First-principles data

With hybrid DFT (HSE06), we obtain for AlZn2NO2 (space group Cmc21, no. 36) a ΔHf of -1.6 eV per atom.

With PBEsol+D3, we obtain for Ca6SO2Cl6 (space group P-31m, no. 162) a ΔHf of -2.7 eV per atom.

With SevenNet-l3i5+D3(BJ) (machine-learned potential), we obtain for ZrTh3N4I4 (space group I4mm, no. 107) a ΔHf of -1.9 eV per atom.

With DFT (r2SCAN), we obtain for Sn2CaSr3O8 (space group Amm2, no. 38) a ΔHf of -2.7 eV per atom.